Q: What does r2SCAN meta-GGA give for cubic In2O3 (space group Ia-3) in which P replaces 3.12% of the In atoms (9.5×10²⁰ cm⁻³) (periodic array of neutral dopants, site beside 6 O, at the undoped r2SCAN lattice, a competing form, moved to the site beside 6 O, site symmetry -3) (remark: not checked against measurements)?
A: The energy relative to the preferred form with site symmetry 2 is 0.89 eV, the mean nearest-neighbor distance of P is 1.782 Å and the displacement of P from the lattice site is 0.00 Å.